Computed values

With PBEsol, we obtain for ZnPt4Zr2Mg (R3m) (R3m atomic arrangement with 25% mixed pairs) a density of states within about 0.4 eV of the Fermi energy of 0.536 states/eV per atom and an energy relative to the R-3m ordering with 100% unlike pairs of 58.67 meV atom⁻¹.

With WC, we obtain for Zr2HgSn (P4/mmm) a density of states within about 0.2 eV of the Fermi energy of 0.759 states/eV per atom and an average Fermi velocity of 4.060 10⁵ m/s.

With r2SCAN+D3(BJ), we obtain for GaAs5Se6Te3 (P3m1) (ε_biax = +3% in the (0001) plane) an out-of-plane strain normal to (0001) of -3.586 %.

With HSE06, we obtain for Zn6Mg2Cs2As3P3 (Fmm2) (Fmm2 atomic arrangement with 47% mixed pairs) a formation energy per atom of -0.49 eV/atom.